formula, space group, case, functional, remark, ionization potential (IP) [eV], expt.
GaAl2N3, -, "(010) film, about 14 Å thick ({110} on the underlying cubic axes)", AM05, -, 5.67, -
OsBiSe, P21/c, "(010) surface, 6.4 Å film", HISS, -, 5.09, -
Y2Se2Te, Immm, "(010) surface, 8.4 Å film", DFT (PBEsol), -, 5.28, -
cadmium cobalt fluoride CdCo₂F₆, P3̄1m, "(112̄0) surface, t_film = 10.3 Å", HISS, -, 8.88, -
GdMnO3, Pnma, "(100) surface, 11.1 Å film", DFT (r2SCAN), not the ground state, 4.34, -
Mo2S3Te, C2/m, "sheet, 1 layer", r2SCAN+D3(BJ), doubtful, 5.13, -
RbTlCdSe2, C2/m, "(010) surface, 6.6 Å film", DFT (PBEsol), -, 4.06, -
(101̄0)-oriented Cs₃ClBr₂ surface, P3̄m1, t_film = 8.7 Å, DFT (PBEsol), -, 4.95, -
Hg3STe2, Cmc21, "(100) surface, 6.7 Å film", DFT (PBEsol), -, 5.38, -
yttrium indium selenide YInSe₃, R3c, "(112̄0) surface, t_film = 14.1 Å", hybrid DFT (HSE06), -, 6.41, -
rubidium thallium bromide Rb₂TlBr₃, Immm, "(001) surface, t_film = 14.3 Å", hybrid DFT (HSE06), -, 5.46, -
(110)-oriented CsKSiH₆ surface, F4̄3m, t_film = 11.4 Å, DFT (PBEsol), -, 4.31, -
K4MgCdSn2, P-6m2, "(11-20) surface, 7.8 Å film", HSE12s, -, 2.74, -
(010)-oriented FrAsH surface, C2/m, t_film = 8.6 Å, DFT (r2SCAN), -, 2.48, -
(100)-oriented ordered Cs₀.₅Rb₀.₅HCl₂ surface, I422, t_film = 7.2 Å, hybrid DFT (HSE06), -, 7.87, -
rubidium potassium beryllium arsenide Rb₂K₂BeAs₂, R3̄m, "(112̄0) surface, t_film = 14.2 Å", hybrid DFT (HSE06), -, 2.92, -
LiCl, F-43m, "(110) surface, 11.5 Å film", DFT (LDA), -, 7.72, -
ordered W₀.₂₅Mo₀.₇₅SeTe, -, "neutral Mo antisite on the Se site (Mo_Se) (site 3 of 4) in a sheet, calculated in a cell of 72 atoms", DFT (PBEsol), doubtful, 4.46, -
magnesium zirconium oxide Mg₂ZrO₄, C2/m, "(010) surface, t_film = 8.3 Å", DFT (PBEsol), -, 4.40, -
scandium iodide ScI₃, -, two-dimensional crystal, hybrid DFT (HSE06), -, 6.96, -
ScTaO4, P21, "(001) surface, 15.4 Å film", DFT (r2SCAN), -, 4.62, -
(001)-oriented rock-salt NaCl surface, Fm3̄m, t_film = 8.4 Å, HSE06@PBE, -, 7.74, NaCl (Fm-3m): ionisation energy = 9 eV
lanthanum selenide La₂Se₃, P2₁/m, "(010) surface, t_film = 10.6 Å", hybrid DFT (HSE06), -, 6.08, -
gallium tin telluride Ga₂SnTe, I4̄2d, "(110) surface, t_film = 10.9 Å", DFT (PBEsol), -, 4.43, -